crystal	symmetry	method	remark	ZrGeO4–TiGeO4 mixing energy (I41/a endmembers as reference) [meV atom⁻¹]
TiZrGe2O8	I-4	B1WC	doubtful: it includes the strain energy of another functional's geometry	18.17